Calculated properties

* beta-AlLi in Fd3̄m, -3% uniaxial strain along [111]: PW91 (remark: doubtful) intraband plasma energy for polarisation parallel to the basal plane 3.359 eV